First-principles data

## BeAgGaS3 (beryllium silver gallium sulfide) (space group P-1, no. 2)
PBEsol results
average electron effective mass: 0.24 m_0

## ZnHgS2 (space group Cm)
r²SCAN results
average electron effective mass: 0.12 m_0